Relaxed structures from a DFT study of interstitial C near the interface of SiO2 on 4H-SiC(11-20)

They can include metastable forms and reference structures, such as a clean host or a free molecule. Learned potentials proposed many of the starting structures, and made any amorphous part.

A periodic cell (C81H4O57Si106, charge +2), relaxed in r2SCAN:
248
Lattice="10.6618 0 0 0 10.0772 0 0.455 0.5969 26.1351" pbc="T T T"
C 8.114 2.077 0.543
C 2.867 2.075 0.613
C 4.557 7.076 0.634
C 6.438 9.503 0.617
Si 2.913 0.174 0.701
Si 8.137 0.178 0.739
Si 4.586 5.184 0.701
C 10.063 7.231 0.698
Si 6.357 7.611 0.661
Si 6.341 2.717 0.775
C 0.97 4.561 0.755
C 6.355 4.589 0.793
Si 9.934 5.347 0.78
Si 1.161 7.724 0.845
C 1.101 9.633 0.797
Si 1.172 2.741 0.924
Si 9.018 2.742 2.145
Si 5.495 0.15 2.188
C 0.137 2.079 2.236
Si 3.744 2.696 2.242
C 3.705 4.577 2.238
C 7.285 7.114 2.216
Si 3.745 7.713 2.248
Si 9.058 7.78 2.238
C 3.72 9.616 2.227
C 9.055 9.667 2.246
Si 0.151 0.209 2.314
C 5.486 2.042 2.265
C 9.049 4.629 2.258
Si 1.943 5.214 2.308
Si 7.261 5.23 2.303
C 1.976 7.096 2.332
C 8.16 2.098 3.72
C 6.387 9.623 3.735
Si 2.831 0.181 3.787
Si 8.153 0.204 3.787
C 2.815 2.075 3.75
Si 1.048 2.715 3.829
Si 6.377 2.695 3.802
C 1.04 4.591 3.81
C 6.372 4.583 3.807
Si 4.604 5.215 3.799
Si 9.924 5.228 3.815
C 4.626 7.11 3.77
C 9.932 7.127 3.77
Si 1.047 7.738 3.837
Si 6.399 7.739 3.777
C 1.054 9.629 3.792
Si 0.15 0.184 5.346
Si 5.489 0.18 5.308
C 0.146 2.076 5.321
C 5.485 2.073 5.317
Si 3.711 2.701 5.322
Si 9.033 2.711 5.309
C 3.707 4.589 5.318
C 9.038 4.595 5.328
Si 7.26 5.222 5.348
C 1.939 7.116 5.341
C 7.269 7.116 5.309
Si 3.719 7.738 5.323
Si 9.039 7.746 5.328
C 3.713 9.626 5.304
C 9.036 9.638 5.31
Si 1.935 5.223 5.358
C 2.812 2.076 6.838
C 8.144 2.08 6.837
C 4.601 7.114 6.843
C 6.37 9.628 6.838
Si 2.817 0.182 6.861
Si 8.144 0.186 6.862
Si 1.038 2.705 6.881
Si 6.367 2.701 6.873
C 1.04 4.591 6.871
C 6.37 4.589 6.866
Si 4.597 5.221 6.872
Si 9.926 5.225 6.876
C 9.93 7.12 6.851
Si 1.044 7.742 6.883
Si 6.375 7.741 6.859
C 1.04 9.631 6.861
C 5.474 2.077 8.396
C 10.802 2.08 8.405
Si 3.697 2.7 8.394
Si 9.027 2.705 8.399
C 3.704 4.588 8.394
C 9.035 4.593 8.394
Si 1.93 5.222 8.421
Si 7.26 5.223 8.412
C 1.932 7.117 8.401
C 7.263 7.117 8.383
Si 3.708 7.739 8.391
Si 9.037 7.744 8.402
C 3.7 9.626 8.384
C 9.029 9.632 8.387
Si 5.475 10.26 8.395
Si 10.804 10.264 8.411
C 2.799 2.072 9.908
C 8.131 2.079 9.925
C 1.039 4.591 9.947
C 6.371 4.589 9.939
Si 4.596 5.218 9.942
Si 9.927 5.224 9.938
C 4.601 7.111 9.905
C 9.932 7.118 9.925
Si 1.041 7.744 9.945
Si 6.375 7.742 9.928
C 1.024 9.635 9.939
C 6.357 9.631 9.924
Si 2.802 10.257 9.934
Si 8.133 10.261 9.934
Si 1.026 2.704 9.964
Si 6.356 2.701 9.953
Si 3.677 2.694 11.448
C 7.286 7.118 11.447
Si 3.71 7.727 11.44
C 5.452 2.08 11.486
C 10.781 2.094 11.513
Si 9.011 2.705 11.471
C 3.703 4.576 11.467
C 9.041 4.593 11.462
Si 1.937 5.224 11.492
Si 7.264 5.221 11.48
C 1.935 7.117 11.465
Si 9.056 7.749 11.473
C 3.685 9.616 11.463
C 9.014 9.635 11.462
Si 5.449 10.266 11.469
Si 10.789 10.272 11.488
C 2.741 2.049 12.92
C 4.652 7.049 12.904
C 8.088 2.06 12.993
C 6.382 4.584 13.029
Si 4.601 5.173 13.017
Si 9.953 5.245 12.985
C 9.955 7.127 13.013
Si 1.073 7.757 13.021
Si 6.386 7.752 12.962
C 1.002 9.633 13.018
C 6.309 9.643 12.996
Si 2.768 10.247 13.002
Si 8.087 10.24 12.999
Si 1.025 2.739 13.071
Si 6.336 2.702 13.05
C 1.084 4.635 13.058
Si 8.976 2.744 14.439
Si 3.851 7.694 14.401
Si 3.568 2.606 14.451
C 9.037 4.623 14.49
Si 7.285 5.311 14.513
C 2.071 7.22 14.537
C 7.261 7.17 14.505
Si 9.02 7.714 14.545
C 3.722 9.536 14.489
C 8.988 9.569 14.478
Si 10.696 10.231 14.521
C 10.721 2.049 14.585
C 5.358 2.054 14.577
C 3.722 4.512 14.596
Si 1.99 5.339 14.614
Si 5.449 10.237 14.592
H 8.496 9.95 15.382
H 2.865 2.09 15.64
O 4.746 7.266 15.735
O 0.96 5.067 15.843
O 3.061 9.489 15.817
O 6.196 9.474 15.844
O 5.463 2.709 15.892
O 6.427 5.022 15.876
Si 10.013 5.318 15.934
O 9.694 6.93 15.871
O 0.559 9.485 15.875
O 8.439 2.344 15.953
O 0.335 2.439 15.994
Si 4.978 4.301 15.997
Si 6.28 7.826 15.961
Si 1.78 8.423 15.96
Si 9.673 2.799 16.932
O 9.599 4.414 17.235
O 1.642 7.614 17.343
O 4.319 4.625 17.432
O 6.9 7.48 17.422
O 9.651 2.008 18.31
Si 1.676 7.754 18.939
Si 7.083 8.138 18.89
Si 4.52 4.231 18.971
O 8.527 8.885 18.976
O 5.772 9.078 19.119
O 4.159 2.684 19.215
O 3.262 7.932 19.264
O 6.074 4.375 19.374
O 0.576 8.875 19.367
O 3.526 10.349 19.631
O 1.316 6.419 19.798
Si 4.331 8.99 19.838
Si 9.26 2.068 19.863
O 3.608 5.128 19.94
Si 9.773 9.184 19.982
O 1.744 2.175 20.087
O 7.709 2.419 20.101
O 7.076 7.079 20.108
Si 3.296 1.739 20.164
O 9.662 0.64 20.471
Si 6.846 3.674 20.606
O 10.096 3.197 20.669
Si 2.366 5.688 20.794
Si 0.938 3.028 21.177
O 7.697 4.849 21.305
O 9.617 8.346 21.359
O 4.572 8.642 21.407
O 1.59 4.46 21.513
Si 7.024 6.298 21.509
O 3.678 1.786 21.747
O 5.814 3.206 21.744
O 2.917 6.64 21.997
O 5.503 6.257 22.084
Si 4.335 7.349 22.341
O 0.978 2.21 22.613
Si 4.97 2.177 22.611
O 7.863 6.994 22.699
Si 8.828 8.264 22.742
O 5.85 0.886 22.984
O 7.985 9.569 23.164
Si 7.146 0.645 23.904
O 8.072 1.982 23.944
O 4.393 7.882 23.883
O 9.9 7.969 23.933
Si 0.913 2.92 24.019
O 4.518 2.858 24.011
O 10.157 3.56 24.31
O 7.674 4.516 24.432
O 2.174 3.825 24.451
O 0.823 9.798 24.724
Si 8.64 3.22 24.803
Si 3.682 3.614 25.128
Si 10.15 8.762 25.273
O 1.007 1.839 25.374
Si 3.985 8.358 25.352
O 6.483 10.456 25.39
O 4.298 5.068 25.526
Si 7.806 5.773 25.487
O 7.494 7.406 25.477
O 3.868 10.01 25.515
O 9.252 10.074 25.58
C 1.107 10.633 25.646
H 6.032 2.872 25.737
O 9.418 5.638 25.668
O 2.459 7.822 25.664
H 1.963 5.543 26.023

A periodic cell (C81H4O57Si106, charge +2), relaxed in r2SCAN:
248
Lattice="10.6618 0 0 0 10.0772 0 0.455 0.5969 26.1351" pbc="T T T"
C 8.146 2.115 0.514
Si 2.862 0.2 0.626
C 2.866 2.097 0.583
C 4.568 7.087 0.642
C 6.517 9.515 0.577
Si 8.221 0.218 0.696
Si 4.596 5.191 0.712
C 10.07 7.208 0.728
Si 6.37 7.627 0.663
Si 1.051 2.606 0.753
Si 6.363 2.724 0.761
C 0.957 4.513 0.761
C 6.361 4.6 0.811
Si 9.948 5.316 0.798
Si 1.168 7.745 0.876
C 1.212 9.572 0.988
Si 9.044 2.736 2.145
Si 5.52 0.163 2.155
Si 3.729 2.683 2.189
C 3.707 4.57 2.234
C 7.288 7.115 2.222
Si 3.743 7.722 2.244
Si 9.058 7.783 2.249
C 3.733 9.62 2.203
C 9.054 9.665 2.244
Si 0.155 0.208 2.297
C 5.497 2.046 2.251
C 0.147 2.073 2.264
C 9.048 4.625 2.277
Si 1.928 5.166 2.276
Si 7.268 5.228 2.311
C 1.989 7.06 2.346
C 2.822 2.072 3.736
C 8.159 2.097 3.722
C 6.387 9.623 3.73
Si 2.842 0.182 3.761
Si 8.155 0.208 3.773
Si 1.041 2.698 3.801
Si 6.376 2.692 3.787
C 1.041 4.58 3.814
C 6.369 4.582 3.812
Si 4.598 5.208 3.786
Si 9.931 5.221 3.817
C 4.627 7.108 3.77
C 9.937 7.124 3.779
Si 1.056 7.728 3.833
Si 6.398 7.74 3.772
C 1.069 9.616 3.818
Si 0.149 0.188 5.343
Si 5.49 0.18 5.294
C 0.149 2.075 5.328
C 5.486 2.071 5.314
Si 3.708 2.695 5.299
Si 9.037 2.707 5.301
C 3.708 4.584 5.318
C 9.037 4.593 5.335
Si 1.935 5.213 5.346
Si 7.26 5.218 5.343
C 1.943 7.107 5.349
C 7.27 7.115 5.312
Si 3.719 7.735 5.314
Si 9.041 7.745 5.324
C 3.717 9.624 5.301
C 9.035 9.637 5.31
Si 2.818 0.182 6.847
C 2.813 2.074 6.834
C 8.143 2.079 6.84
C 4.601 7.112 6.844
C 6.37 9.627 6.837
Si 8.143 0.186 6.853
Si 1.036 2.701 6.872
Si 6.367 2.699 6.861
C 1.039 4.587 6.874
C 6.369 4.587 6.869
Si 4.596 5.216 6.861
Si 9.927 5.221 6.871
C 9.93 7.118 6.856
Si 1.043 7.738 6.877
Si 6.375 7.739 6.85
C 1.042 9.625 6.866
C 5.472 2.075 8.396
C 10.801 2.078 8.409
Si 3.695 2.698 8.381
Si 9.026 2.704 8.392
C 3.703 4.586 8.394
C 9.034 4.59 8.398
Si 1.929 5.219 8.412
Si 7.259 5.221 8.404
C 1.932 7.114 8.404
C 7.263 7.115 8.384
Si 3.707 7.737 8.382
Si 9.037 7.742 8.396
C 3.7 9.624 8.383
C 9.028 9.63 8.388
Si 5.475 10.258 8.384
Si 10.801 10.264 8.406
C 2.796 2.07 9.906
C 8.129 2.077 9.93
Si 6.354 2.701 9.94
C 1.038 4.589 9.949
C 6.369 4.587 9.941
Si 4.594 5.217 9.932
Si 9.926 5.222 9.933
C 4.601 7.109 9.905
C 9.931 7.116 9.928
Si 1.04 7.742 9.939
Si 6.375 7.739 9.92
C 1.024 9.633 9.94
C 6.357 9.628 9.924
Si 2.801 10.256 9.924
Si 8.133 10.26 9.928
Si 1.022 2.704 9.956
Si 3.673 2.695 11.436
C 7.286 7.115 11.447
Si 3.709 7.726 11.434
C 5.449 2.077 11.486
C 10.779 2.093 11.52
Si 9.007 2.706 11.47
C 3.701 4.575 11.467
C 9.04 4.591 11.466
Si 1.935 5.224 11.486
Si 7.265 5.219 11.472
C 1.935 7.117 11.466
Si 9.057 7.747 11.469
C 3.685 9.615 11.463
C 9.014 9.634 11.463
Si 5.45 10.261 11.462
Si 10.788 10.272 11.485
C 2.741 2.048 12.919
C 4.652 7.05 12.905
C 8.084 2.056 13.011
Si 6.332 2.703 13.031
C 6.379 4.579 13.03
Si 4.601 5.173 13.01
Si 9.952 5.244 12.986
C 9.955 7.127 13.015
Si 6.39 7.746 12.959
Si 1.075 7.757 13.018
C 1.002 9.634 13.018
C 6.311 9.639 12.995
Si 2.769 10.247 12.995
Si 8.091 10.237 13
Si 1.018 2.743 13.07
C 1.084 4.636 13.059
Si 3.553 2.617 14.445
Si 3.859 7.688 14.404
Si 8.975 2.745 14.462
C 9.038 4.622 14.496
Si 7.288 5.306 14.514
C 2.076 7.227 14.537
C 7.261 7.166 14.507
Si 9.023 7.711 14.546
C 3.716 9.542 14.495
C 8.988 9.569 14.482
Si 10.7 10.232 14.523
C 5.357 2.045 14.598
C 10.724 2.05 14.598
C 3.724 4.512 14.594
Si 1.99 5.342 14.61
Si 5.468 10.222 14.59
H 8.502 9.95 15.387
H 2.872 2.095 15.645
O 4.748 7.263 15.738
O 0.964 5.072 15.84
O 3.062 9.499 15.809
O 6.2 9.465 15.847
O 5.483 2.702 15.873
O 6.426 5.006 15.875
Si 10.016 5.322 15.94
O 9.699 6.933 15.871
O 0.564 9.49 15.877
O 8.456 2.344 15.982
O 0.344 2.44 16
Si 4.969 4.308 16.002
Si 6.286 7.816 15.969
Si 1.78 8.426 15.969
Si 9.692 2.805 16.963
O 9.609 4.424 17.24
O 1.638 7.616 17.344
O 4.298 4.605 17.424
O 6.91 7.463 17.419
O 9.701 2.046 18.356
Si 1.668 7.767 18.947
Si 7.078 8.112 18.898
Si 4.481 4.257 18.987
O 8.527 8.844 18.994
O 5.776 9.061 19.106
O 3.962 2.772 19.27
O 6.053 4.309 19.334
O 3.244 7.988 19.254
O 0.562 8.885 19.363
O 3.605 10.396 19.631
O 1.31 6.431 19.798
Si 4.342 9.004 19.847
Si 9.277 2.076 19.911
O 3.658 5.271 19.914
Si 9.765 9.171 20.001
O 7.718 2.422 20.093
O 7.04 7.042 20.097
Si 3.239 1.729 20.237
O 1.654 2.013 20.244
O 9.626 0.621 20.483
Si 6.829 3.659 20.595
O 10.09 3.168 20.779
Si 2.371 5.697 20.787
Si 0.93 2.98 21.313
O 7.665 4.844 21.297
O 1.653 4.414 21.442
O 9.642 8.338 21.389
O 4.575 8.63 21.408
Si 6.988 6.287 21.515
O 5.77 3.202 21.706
O 3.663 1.766 21.801
O 2.883 6.66 22.001
O 5.47 6.238 22.088
Si 4.316 7.342 22.35
Si 4.96 2.196 22.637
O 7.816 7.029 22.681
Si 8.802 8.276 22.748
O 0.995 2.288 22.793
O 5.872 0.915 22.972
O 8.021 9.616 23.151
O 1.745 9.829 23.578
Si 7.173 0.697 23.884
O 8.095 2.031 23.925
O 4.378 7.876 23.886
O 4.544 2.894 24.026
O 9.841 7.954 23.972
O 10.081 3.782 24.101
Si 0.889 3.126 24.162
O 2.242 4.024 24.35
O 7.623 4.568 24.43
C 1.091 9.452 24.409
Si 8.666 3.307 24.744
Si 3.669 3.676 25.111
Si 10.139 8.716 25.337
Si 4.006 8.369 25.363
O 6.537 10.459 25.363
O 4.34 5.107 25.522
Si 7.791 5.79 25.507
O 7.5 7.428 25.478
O 3.907 10.012 25.485
O 0.84 2.356 25.607
O 9.451 10.151 25.551
H 6.052 2.881 25.728
O 9.399 5.653 25.698
O 2.45 7.859 25.659
H 1.926 5.518 26.023

A periodic cell (C81H4O57Si106, charge -1, net moment 1 μB), relaxed in r2SCAN:
248
Lattice="10.6618 0 0 0 10.0772 0 0.455 0.5969 26.1351" pbc="T T T"
C 8.127 2.115 0.518
Si 2.746 0.14 0.636
C 2.825 2.081 0.588
C 6.503 9.513 0.591
Si 8.219 0.2 0.693
Si 4.584 5.195 0.727
C 4.564 7.082 0.665
C 10.064 7.222 0.732
Si 6.358 7.622 0.659
Si 1.025 2.629 0.768
Si 6.351 2.719 0.771
C 0.943 4.53 0.779
C 6.346 4.59 0.826
Si 9.94 5.367 0.79
C 1.076 9.569 0.816
Si 1.15 7.783 0.87
Si 9.042 2.731 2.136
Si 5.486 0.146 2.153
Si 0.179 0.156 2.226
Si 3.706 2.669 2.178
C 3.693 4.558 2.244
C 7.283 7.111 2.223
Si 3.722 7.727 2.248
Si 9.068 7.782 2.212
C 3.718 9.625 2.199
C 5.478 2.038 2.258
C 0.135 2.056 2.269
C 9.042 4.622 2.278
Si 1.918 5.19 2.276
Si 7.265 5.227 2.31
C 9.045 9.663 2.251
C 1.983 7.06 2.353
Si 2.82 0.165 3.745
C 2.809 2.063 3.743
C 8.148 2.091 3.726
C 6.382 9.62 3.733
Si 8.153 0.195 3.759
Si 1.026 2.686 3.788
Si 6.366 2.684 3.779
C 1.031 4.571 3.819
C 6.36 4.576 3.818
Si 4.588 5.206 3.779
Si 9.925 5.223 3.805
C 4.623 7.104 3.779
C 9.928 7.123 3.784
Si 1.052 7.735 3.818
Si 6.393 7.737 3.76
C 1.044 9.621 3.814
Si 0.153 0.173 5.323
Si 5.481 0.17 5.282
C 0.142 2.068 5.333
C 5.477 2.064 5.319
Si 3.697 2.686 5.288
Si 9.031 2.699 5.29
C 3.7 4.577 5.322
C 9.031 4.587 5.338
Si 1.925 5.21 5.335
Si 7.255 5.214 5.334
C 7.266 7.11 5.314
Si 3.712 7.729 5.306
Si 9.039 7.741 5.311
C 3.707 9.618 5.303
C 9.031 9.631 5.315
C 1.935 7.104 5.354
Si 2.812 0.171 6.838
Si 8.142 0.177 6.842
C 2.807 2.067 6.839
C 8.138 2.072 6.844
C 4.597 7.105 6.849
Si 6.372 7.733 6.842
C 6.365 9.621 6.84
Si 1.029 2.693 6.862
Si 6.361 2.691 6.853
C 1.035 4.581 6.878
C 6.364 4.581 6.872
Si 4.589 5.21 6.853
Si 9.922 5.216 6.862
C 9.926 7.112 6.86
Si 1.041 7.734 6.869
C 1.034 9.622 6.874
C 5.469 2.068 8.399
C 10.798 2.072 8.414
Si 3.69 2.69 8.375
Si 9.023 2.696 8.386
C 3.7 4.579 8.397
C 9.031 4.584 8.4
Si 1.925 5.213 8.406
Si 7.255 5.214 8.397
C 1.929 7.109 8.409
C 7.26 7.109 8.387
Si 3.705 7.73 8.377
Si 9.036 7.736 8.389
C 3.696 9.618 8.386
C 9.024 9.625 8.392
Si 5.472 10.25 8.378
Si 10.802 10.254 8.399
C 2.795 2.064 9.911
C 8.127 2.071 9.932
Si 6.351 2.692 9.94
C 6.368 4.581 9.942
Si 4.591 5.209 9.929
Si 9.924 5.215 9.928
C 4.599 7.103 9.909
C 9.93 7.11 9.931
Si 1.04 7.736 9.937
Si 6.374 7.733 9.916
C 1.021 9.627 9.947
C 6.354 9.623 9.926
Si 2.8 10.248 9.921
Si 8.131 10.252 9.922
Si 1.021 2.695 9.954
C 1.037 4.583 9.952
Si 3.673 2.685 11.44
Si 3.71 7.719 11.434
C 5.45 2.072 11.489
C 10.778 2.087 11.522
Si 9.008 2.697 11.468
C 3.701 4.568 11.469
C 9.04 4.585 11.466
Si 1.934 5.216 11.485
Si 7.262 5.213 11.47
C 1.934 7.11 11.472
C 7.285 7.11 11.45
Si 9.056 7.741 11.465
C 3.684 9.609 11.465
C 9.012 9.628 11.465
Si 5.449 10.257 11.459
Si 10.788 10.264 11.482
C 2.739 2.041 12.923
C 4.652 7.042 12.909
C 8.088 2.053 13.004
Si 6.334 2.695 13.045
C 6.381 4.577 13.029
Si 4.6 5.165 13.011
Si 9.952 5.237 12.981
C 9.956 7.119 13.015
Si 1.076 7.749 13.02
Si 6.387 7.745 12.958
C 1.002 9.626 13.022
C 6.309 9.636 12.996
Si 2.768 10.239 12.996
Si 8.088 10.233 12.995
Si 1.021 2.731 13.071
C 1.083 4.628 13.061
Si 3.568 2.601 14.446
Si 3.855 7.687 14.404
Si 8.975 2.737 14.452
C 9.036 4.616 14.492
Si 7.284 5.306 14.508
C 2.074 7.214 14.546
C 7.262 7.166 14.507
Si 9.022 7.706 14.539
C 3.721 9.529 14.488
C 8.989 9.562 14.479
Si 10.698 10.225 14.52
C 5.356 2.047 14.574
C 10.72 2.043 14.597
C 3.724 4.505 14.597
Si 1.992 5.332 14.61
Si 5.449 10.229 14.584
H 8.498 9.941 15.383
H 2.871 2.089 15.641
O 4.755 7.269 15.741
O 0.96 5.059 15.84
O 3.061 9.486 15.817
O 6.198 9.474 15.841
O 5.468 2.7 15.89
O 6.429 5.013 15.873
Si 10.014 5.313 15.931
O 9.698 6.925 15.867
O 0.561 9.48 15.876
O 8.447 2.341 15.973
O 0.335 2.429 16.01
Si 4.98 4.291 16.001
Si 6.291 7.826 15.971
Si 1.782 8.418 15.972
Si 9.678 2.797 16.96
O 9.601 4.419 17.234
O 4.324 4.621 17.426
O 6.934 7.489 17.419
O 1.637 7.625 17.359
O 9.664 2.042 18.352
Si 7.109 8.105 18.92
Si 4.503 4.283 18.991
Si 1.681 7.796 18.963
O 8.553 8.841 19.033
O 5.806 9.048 19.13
O 3.905 2.835 19.29
O 6.076 4.274 19.333
O 3.25 8.057 19.251
O 0.566 8.898 19.38
O 3.709 10.448 19.637
O 1.352 6.452 19.806
Si 9.287 2.085 19.925
O 3.725 5.354 19.89
Si 4.373 9.025 19.879
O 7.732 2.422 20.136
O 7.072 7.013 20.093
Si 9.781 9.174 20.064
Si 3.253 1.747 20.264
O 1.657 1.962 20.255
O 9.645 0.638 20.495
Si 6.834 3.661 20.629
O 10.129 3.196 20.733
Si 2.427 5.715 20.783
Si 0.957 2.977 21.304
O 7.679 4.845 21.308
O 1.726 4.393 21.361
O 9.679 8.358 21.445
O 4.587 8.634 21.428
Si 7.034 6.304 21.546
O 5.76 3.217 21.721
O 3.671 1.795 21.818
O 2.925 6.649 22.012
O 5.51 6.266 22.095
Si 4.342 7.354 22.398
Si 4.965 2.205 22.677
O 7.887 7.031 22.684
O 1.004 2.333 22.784
Si 8.864 8.295 22.848
O 5.88 0.929 22.985
O 7.994 9.621 23.116
O 1.988 9.56 23.47
Si 7.189 0.695 23.905
O 8.075 2.055 23.91
O 4.428 7.85 23.925
O 4.537 2.915 24.043
O 10.042 3.801 24.031
O 9.838 8.005 24.081
C 1.005 9.743 24.071
Si 0.861 3.166 24.162
O 2.238 4.04 24.329
O 7.595 4.572 24.434
Si 8.656 3.319 24.749
Si 3.638 3.672 25.14
Si 10.433 8.949 25.294
Si 3.971 8.358 25.39
O 6.536 10.47 25.371
O 4.33 5.097 25.54
Si 7.775 5.79 25.52
O 7.43 7.399 25.463
O 3.918 9.992 25.52
O 9.395 10.19 25.534
O 0.763 2.469 25.617
H 6.031 2.879 25.744
O 9.377 5.618 25.713
O 2.477 7.78 25.715
H 1.92 5.538 26.047

A periodic cell (C81H4O57Si106, charge +2), relaxed in r2SCAN:
248
Lattice="10.6618 0 0 0 10.0772 0 0.455 0.5969 26.1351" pbc="T T T"
C 8.145 2.082 0.501
Si 2.92 0.2 0.639
C 2.853 2.087 0.576
C 4.591 7.08 0.602
C 6.457 9.536 0.625
Si 8.177 0.173 0.716
Si 6.363 2.713 0.747
Si 4.594 5.188 0.7
C 1.07 9.593 0.728
Si 1.053 2.641 0.762
C 0.97 4.522 0.78
C 6.374 4.623 0.789
C 9.995 7.138 0.764
Si 1.099 7.651 0.787
Si 6.351 7.674 0.767
Si 9.95 5.267 0.856
Si 5.486 0.176 2.183
C 0.147 2.059 2.248
C 5.488 2.063 2.244
Si 3.72 2.692 2.193
Si 9.031 2.703 2.155
C 3.708 4.58 2.224
Si 3.727 7.723 2.23
C 3.706 9.626 2.19
Si 0.126 0.2 2.29
C 9.031 4.588 2.295
Si 1.932 5.183 2.281
Si 7.263 5.222 2.331
C 1.956 7.087 2.287
C 7.277 7.111 2.266
Si 9.054 7.762 2.304
C 9.043 9.648 2.251
C 2.817 2.073 3.731
C 8.148 2.081 3.723
C 6.37 9.623 3.73
Si 2.823 0.183 3.764
Si 8.141 0.196 3.791
Si 1.039 2.694 3.803
Si 6.368 2.689 3.797
C 1.04 4.579 3.805
C 6.36 4.578 3.812
Si 4.59 5.21 3.792
Si 9.927 5.205 3.836
C 4.605 7.11 3.757
C 9.933 7.108 3.801
Si 1.048 7.728 3.821
Si 6.375 7.741 3.806
C 1.048 9.616 3.76
Si 0.146 0.178 5.33
Si 5.476 0.179 5.307
C 0.146 2.069 5.317
C 5.478 2.068 5.313
Si 3.702 2.694 5.308
Si 9.031 2.697 5.311
C 3.701 4.583 5.313
C 9.03 4.583 5.339
C 1.932 7.107 5.33
C 7.26 7.11 5.321
Si 3.706 7.734 5.318
Si 9.033 7.738 5.346
C 3.702 9.622 5.289
C 9.029 9.627 5.309
Si 1.928 5.211 5.351
Si 7.254 5.213 5.355
C 2.808 2.07 6.831
C 8.139 2.072 6.839
C 4.593 7.109 6.838
C 1.033 9.622 6.849
C 6.362 9.623 6.836
Si 2.81 0.177 6.852
Si 8.138 0.179 6.863
Si 1.032 2.695 6.876
Si 6.362 2.694 6.871
C 1.034 4.583 6.869
C 6.363 4.582 6.868
Si 4.59 5.214 6.868
Si 9.922 5.215 6.883
C 9.924 7.11 6.861
Si 1.037 7.734 6.877
Si 6.366 7.735 6.867
C 5.469 2.07 8.395
C 10.799 2.072 8.404
Si 3.692 2.693 8.389
Si 9.024 2.697 8.402
C 3.699 4.581 8.391
C 9.03 4.584 8.399
Si 1.925 5.214 8.418
Si 7.255 5.215 8.414
C 1.927 7.11 8.396
C 7.258 7.11 8.387
Si 3.701 7.732 8.387
Si 9.032 7.736 8.408
C 3.694 9.62 8.377
C 9.024 9.624 8.387
Si 5.469 10.254 8.394
Si 10.799 10.256 8.405
C 2.795 2.065 9.906
C 8.127 2.072 9.929
C 1.036 4.584 9.946
C 6.366 4.582 9.94
Si 4.591 5.211 9.94
Si 9.923 5.216 9.941
C 4.596 7.104 9.902
C 9.928 7.11 9.928
Si 1.037 7.737 9.943
Si 6.37 7.735 9.93
C 1.02 9.628 9.934
C 6.353 9.624 9.923
Si 2.797 10.25 9.93
Si 8.129 10.254 9.935
Si 1.022 2.697 9.963
Si 6.352 2.694 9.953
Si 3.675 2.687 11.447
C 7.283 7.111 11.448
Si 3.706 7.72 11.438
C 5.45 2.073 11.487
C 10.779 2.087 11.515
Si 9.009 2.698 11.477
C 3.7 4.569 11.466
C 9.038 4.586 11.465
Si 1.934 5.217 11.491
Si 7.261 5.214 11.481
C 1.932 7.111 11.463
Si 9.053 7.742 11.475
C 3.682 9.61 11.459
C 9.011 9.628 11.462
Si 5.446 10.259 11.469
Si 10.786 10.266 11.487
C 2.739 2.042 12.92
C 4.651 7.042 12.902
C 8.088 2.054 13.003
C 6.38 4.577 13.029
Si 4.599 5.166 13.017
Si 9.951 5.237 12.988
C 9.954 7.12 13.014
Si 6.385 7.746 12.962
Si 1.072 7.75 13.02
C 1 9.627 13.016
C 6.307 9.637 12.996
Si 2.766 10.241 12.999
Si 8.085 10.234 13.001
Si 1.023 2.732 13.074
Si 6.335 2.695 13.053
C 1.082 4.628 13.058
Si 3.852 7.687 14.4
Si 3.567 2.599 14.451
Si 8.976 2.737 14.457
C 9.036 4.616 14.495
Si 7.285 5.305 14.514
C 2.072 7.213 14.533
C 7.261 7.164 14.504
Si 9.02 7.708 14.545
C 3.721 9.529 14.487
C 8.987 9.564 14.479
Si 10.696 10.226 14.522
C 5.357 2.047 14.578
C 10.723 2.044 14.594
C 3.722 4.505 14.596
Si 1.991 5.333 14.612
Si 5.448 10.229 14.592
H 8.495 9.944 15.383
H 2.864 2.084 15.64
O 4.747 7.261 15.734
O 0.96 5.062 15.84
O 3.059 9.484 15.812
O 6.196 9.466 15.845
O 5.464 2.702 15.892
O 6.427 5.016 15.875
Si 10.014 5.316 15.936
O 9.695 6.927 15.871
O 0.558 9.476 15.875
O 8.454 2.338 15.978
O 0.345 2.433 16.002
Si 4.979 4.294 15.998
Si 6.282 7.818 15.963
Si 1.78 8.417 15.956
Si 9.691 2.8 16.952
O 9.606 4.418 17.24
O 1.646 7.606 17.337
O 4.323 4.622 17.43
O 6.913 7.47 17.42
O 9.698 2.042 18.35
Si 1.699 7.773 18.93
Si 7.112 8.125 18.888
Si 4.512 4.256 18.978
O 8.567 8.852 18.974
O 5.813 9.076 19.116
O 3.284 7.969 19.235
O 4.046 2.751 19.258
O 6.075 4.34 19.367
O 0.608 8.906 19.354
O 3.597 10.381 19.611
O 1.333 6.451 19.802
Si 4.365 9.005 19.824
Si 9.288 2.075 19.903
O 3.662 5.234 19.924
Si 9.805 9.182 19.977
O 7.731 2.423 20.112
O 7.103 7.076 20.116
Si 3.275 1.729 20.205
O 1.699 2.062 20.209
O 9.646 0.623 20.483
Si 6.854 3.668 20.611
O 10.109 3.165 20.769
Si 2.387 5.705 20.782
Si 0.955 3 21.284
O 7.702 4.847 21.31
O 9.687 8.338 21.364
O 4.594 8.642 21.392
O 1.64 4.447 21.455
Si 7.048 6.301 21.519
O 3.699 1.753 21.773
O 5.819 3.205 21.75
O 2.927 6.652 21.998
O 5.53 6.266 22.097
Si 4.349 7.351 22.326
Si 4.979 2.179 22.628
O 7.899 7.003 22.708
Si 8.89 8.266 22.734
O 1.046 2.312 22.771
O 5.878 0.893 22.988
O 8.015 9.551 23.176
Si 7.176 0.646 23.892
O 8.112 1.973 23.935
O 4.422 7.883 23.871
O 4.527 2.862 24.023
O 10.061 3.772 24.033
O 9.919 7.974 23.983
Si 0.895 3.177 24.111
O 2.247 4.065 24.345
O 7.639 4.536 24.427
O 1.1 10.18 24.427
Si 8.685 3.255 24.721
Si 3.666 3.672 25.091
Si 3.987 8.358 25.327
O 6.515 10.429 25.38
O 4.355 5.091 25.515
Si 7.857 5.722 25.511
Si 9.468 8.317 25.47
O 3.895 10.002 25.488
O 0.801 2.467 25.599
O 7.829 7.544 25.596
O 2.446 7.829 25.618
O 9.289 9.933 25.619
C 1.188 10.32 25.558
H 6.045 2.89 25.712
O 9.455 5.594 25.694
H 1.906 5.527 26.023
